{"formula": "C₃Nb₂TaV", "sg": "#160", "case": "neutral niobium monovacancy (v_{Nb}) (3-fold site), vs. pure elements, 28 atoms/cell", "xc": "r2SCAN meta-GGA", "formation energy E_f [eV]": 3.94}
{"formula": "BiPSb₂Sr₂", "sg": "#74", "xc": "RPBE", "calculated E_gap [eV]": 0.00}
{"formula": "In2GaTe3", "sg": "Immm", "case": "(100) surface, 4.3 Å film", "xc": "DFT (PBE)", "mean nearest-neighbor separation [Å]": 2.884, "height difference between the highest and lowest nuclei in the film [Å]": 3.025, "shortest interatomic distance d_min [Å]": 2.834}
{"formula": "Cd₂MgO₃", "sg": "#164", "xc": "DFT (PBE)", "calculated largest spacing between adjacent energy levels near the Fermi level [eV]": 0.563, "calculated electronic gap between occupied and empty levels [eV]": 0.563}